HSE06 gives the (010) surface of Cs3IrF6 (C2/m) (9.6 Å film) a mean distance to the nearest neighbour of 2.283 Å, a distance between the film's outermost nuclei of 9.052 Å and a shortest distance between two atoms of 1.999 Å.
r²SCAN gives the (110) surface of CsAgS3 (C2/c) (10.3 Å film) a mean distance to the nearest neighbour of 2.432 Å, a distance between the film's outermost nuclei of 10.45 Å and a shortest distance between two atoms of 2.077 Å.
PBEsol predicts that a (10-10)-oriented film of Sc2Co3Al (roughly 9 angstroms thick, using the ordered phase's crystallographic axes, outermost cobalt atoms replaced by iridium) has a mean distance to the nearest neighbour of 2.462 Å, a height between the outermost atoms of 7.531 Å and a distance from a replaced site to the nearest atom of the rest of the film of 2.438 Å.
r²SCAN predicts that the Ga4NP3(11-20) surface (P3m1) (7.4 Å thin film) has a mean distance to the nearest neighbour of 2.154 Å, a distance between the film's outermost nuclei of 6.292 Å and a shortest distance between two atoms of 1.845 Å.
PBEsol predicts that the Au5Zn4Ge(110) surface (P4/mmm) (9.1 Å thin film) has a mean distance to the nearest neighbour of 2.678 Å, a distance between the film's outermost nuclei of 7.157 Å and a shortest distance between two atoms of 2.613 Å.
PBEsol gives a (100)-oriented film of Hf4Fe (thickness of about 12 Å, with substitution of the outermost Hf by Zr) a mean distance to the nearest neighbour of 2.633 Å, a height between the outermost atoms of 10.50 Å and a distance from a replaced site to the nearest atom of the rest of the film of 2.963 Å.
r²SCAN gives the TiPtCuAl(110) surface (F-43m) (8.6 Å thin film) a mean distance to the nearest neighbour of 2.566 Å, a distance between the film's outermost nuclei of 6.594 Å and a shortest distance between two atoms of 2.517 Å.
r²SCAN predicts that the WMo2Ge4Si2(010) surface (Fmm2) (12.1 Å thin film) has a mean distance to the nearest neighbour of 2.580 Å, a distance between the film's outermost nuclei of 10.98 Å and a shortest distance between two atoms of 2.399 Å.
PBEsol gives the HfCoPt2(100) surface (I4/mmm) (7.8 Å thin film) a mean distance to the nearest neighbour of 2.665 Å, a distance between the film's outermost nuclei of 5.778 Å and a shortest distance between two atoms of 2.580 Å.
PBEsol gives the Hf2CuGe(100) surface (P2_1/m) (9.9 Å thin film) a mean distance to the nearest neighbour of 2.564 Å, a distance between the film's outermost nuclei of 7.489 Å and a shortest distance between two atoms of 2.444 Å.
HSE06 predicts that the Cs2PbCl2Br2(100) surface (I4/mmm) (14.0 Å thin film) has a mean distance to the nearest neighbour of 3.079 Å, a distance between the film's outermost nuclei of 11.45 Å and a shortest distance between two atoms of 2.715 Å.
r²SCAN predicts that the Cu4Al(10-11) surface (P-3m1) (9.0 Å thin film) has a mean distance to the nearest neighbour of 2.471 Å, a distance between the film's outermost nuclei of 8.236 Å and a shortest distance between two atoms of 2.416 Å.